Calculated properties

DD-PBE0 on HSE06 geometries predicts that the C_O-Si_Zr associate in monoclinic ZrO2 (net charge +3, electron spin 1/2, host O site with 3 bonds to Zr averaging 2.09 Å, symmetry close to C1) has a total spin population on the C atoms of 0.54 electrons, a total spin population on the O atoms of 0.30 electrons, a total spin population on the Si atoms of 0.02 electrons and a total spin population on the Zr atoms of 0.14 electrons.
r²SCAN+rVV10 predicts that a free-standing (0001) film of 6 cation layers cut from wurtzite (P63mc) GaN (2×2 cell, with 4 × (F⁻ added on the positive face and H⁺ added on the negative face) per 35 Å² cell) (remark: not checked against measurements; the relaxation didn't fully converge) has a layer-resolved ECoN, cation layer 1 from the positive (P+) polar surface of 5.0, a layer-resolved ECoN, cation layer 2 from the positive (P+) polar surface of 4.0, a layer-resolved ECoN, cation layer 3 from the positive (P+) polar surface of 4.0, a layer-resolved ECoN, cation layer 4 from the positive (P+) polar surface of 4.0, a layer-resolved ECoN, cation layer 5 from the positive (P+) polar surface of 4.0 and a layer-resolved ECoN, cation layer 6 from the positive (P+) polar surface of 4.0.
DD-r²SCAN predicts that the Ga_Hf-W_Hf associate in ordered Hf0.5Zr0.5O2 (space group Pc, #7) (ordered alloy, lowest-energy configuration for each charge state) (remark: the supercell may bias an open shell's anisotropy; not checked against measurements) has a lowest principal value of the elastic dipole tensor for q = -1, E_F = E_VBM (positive = expansive) of -6.4 eV, an elastic dipole P_mid (intermediate eigenvalue, positive for outward expansion of the crystal), charge -1, E_F = VBM of -6.1 eV and a highest principal component of the elastic dipole tensor, P_max (charge state -1, Fermi level at the valence band maximum, positive for expansion of the host) of -0.7 eV.
r²SCAN+rVV10 predicts that the band of the Al-O stretch of OH bonded to two Al (mixed with the Al-O stretch of OH bonded to two Al and Ti; the lower in wavenumber of 2 such; one mode per cell) at the reacting site after the step O-SiMe3* + TiCl4 → O-TiCl3* + SiMe3Cl (earlier: SiMe3(NMe2) binds at O-H and loses NMe2 as HNMe2) on hydroxyl-terminated α-Al2O3(0001) (15.3 μ-OH/nm²) (in-plane cell area of 1.4 nm²) (remark: not checked against measurements; the product may have lower forms; less sure, as it couples to atoms that were held) has an IR intensity per cell with the field normal to the surface of 0.4 km/mol.
RPBE on rescaled r²SCAN geometries predicts that an isolated [10-10] nanowire with a diameter of 0.48 nm, made of trigonal Cu2Al3 (space group P-3m1, #164) (9 atoms per unit cell, composition Al5Cu4) (remark: partly reconstructed from the ideal cut) has an electronic density of states at the Fermi energy, N(E_F) of 0.289 states/(eV atom).
rev-vdW-DF2 predicts that the dissociation of adsorbed IrH(PF3)4 into adsorbed Ir(PF3)4 and H on P-precovered Ir(111) (5.0 P atoms per nm²) (in-plane cell area 1.61 nm²) (remark: this method missed its lab check on clean surfaces' barriers) has an activation barrier relative to the adsorbed reactant of 1.39 eV, a reverse activation energy relative to the separately adsorbed products of 1.81 eV and a transition-state energy relative to the gas-phase reactant of 0.83 eV.
binary-encounter-Bethe (BEB) theory on Hartree-Fock orbitals with an ωB97M-V threshold predicts that gaseous TeH(NiPr2) (name: (diisopropylamido)hydridotellurium) (remark: this method missed its lab check) has a peak electron-impact total ionization cross section (TICS) of 23.7 Å².
rev-vdW-DF2 predicts that IrF6 adsorbed on Si-terminated IrSi(011) (axes b < a < c) precovered with 5.1 F per nm² (1.57 nm² cell) (remark: an adsorbed state may be short-lived) has a smallest bond length between F of the adsorbate and Si of the surface of 1.74 Å and a longest Ir-F bond length in the adsorbate of 2.08 Å.
r²SCAN+rVV10//rev-vdW-DF2 predicts that the reaction SiH4* → SiH3* + H* on Ni-terminated δ-Ni2Si(100) (axes b < a < c) precovered with 2.9 CH2CHCH2 per nm² (in-plane cell area 1.05 nm²) (remark: the same calculation in rev-vdW-DF2 missed its lab check on clean surfaces' barriers; the layer rearranges into a higher form than its reference, and a lower one may exist; no saddle was found on the path) has an energy of the highest point on the proposed path relative to the adsorbed reactant of 0.03 eV, an E_max(proposed path) − E(separately adsorbed products) of 0.20 eV, a peak energy of the proposed reaction pathway with respect to the gaseous reactant of -1.49 eV and a highest energy along the proposed pathway minus the clean-surface value, both relative to the gas phase of 0.37 eV.
DFT (PBEsol) gives the band of the Si-H stretch of SiH bonded to three Si (one mode per cell) at the reacting site after the step AsH3(g) → AsH2* + H* (at the two atoms of one dimer (bare Si and bare Si)) on clean Si0.75Ge0.25(001)-(2×1) surface (in-plane cell area of 2.4 nm²) (remark: not checked against measurements; the product may have lower forms) an IR intensity per cell with the field normal to the surface of 9.7 km/mol.
r2SCAN meta-GGA gives an O atom (bonded to 1 In, 1 Ga and 1 Zn; 3.22 Å from the defect) at interstitial H (charge -1; as a hydroxyl; nearest metals Ga at 2.4 Å, In at 2.7 Å, Ga at 2.8 Å, Ga at 3.0 Å and Ga at 3.0 Å) in amorphous In-Ga-Zn-O (In:Ga:Zn = 3:2:1) (remark: such values missed their lab check; a learned potential made the glass; metals trap two of the electrons, and in HSE06 such forms are almost never as stable as charge +1) a ¹⁷O QCC (C_Q) of 5.04 MHz and an electric field gradient asymmetry parameter of 0.66.
r2SCAN meta-GGA gives V_Ge near the interface of HfO2 over SiO2 on Si0.75Ge0.25(001) biaxially strained to Si (4.5 Å into the Si0.75Ge0.25 from interface 4, the lower (001) face of Si0.75Ge0.25 against SiO2, at a site bonded to 1 Ge + 3 Si, Fermi level at the VBM of Si0.75Ge0.25, against Ge) (remark: one site in one model; a nearby site is lower; a lower state of another sort isn't counted; not converged with the cell's size; not checked against measurements) a defect formation energy in charge state +1 of 3.60 eV, a defect formation energy in charge state -1 of 3.76 eV and a defect formation energy in charge state -2 of 4.19 eV.